* Ti5VRh6 (Immm): r2SCAN atomic volume 14.5 Å3/atom
* Cd4SSe3 (Amm2): PBEsol atomic volume 27.1 Å3/atom
* Ca2Ru4B2SnSi3 (I4mm): LDA atomic volume 15.2 Å3/atom
* Mg2ZnHgSi4As8 (Pm): r2SCAN atomic volume 23.4 Å3/atom